Simulation summary

| Crystal | Symmetry | Case | Theory | Remark | Result |
|---|---|---|---|---|---|
| Si4N4SO | Cm, no. 8 | neutral Si monovacancy (V_Si) (4-fold site), 30-atom supercell | PBE | - | mean outward NN displacement Δr around the defect 0.152 Å; largest displacement magnitude among host-lattice atoms 0.377 Å |
| YScAl2N4 | Pmm2, no. 25 | - | PBEsol | - | density 4.746 g/cc; mean nearest-neighbour (NN) spacing 2.099 Å; lattice constant a 3.058 Å; cell length b 4.542 Å; lattice constant c 6.142 Å; average nearest-neighbor distance around Al (CN = 6) 2.137 Å |
| zinc-blende ZnS | F-43m, no. 216 | substitutional Br impurity at the S site (Br_S), 1 of 16 replaced | PBEsol | doubtful | substitutional energy 2.00 eV |
| Ta4GeC3 | P-43m, no. 215 | - | LDA | - | DOS within ~0.4 eV of EF 0.418 states/eV per atom |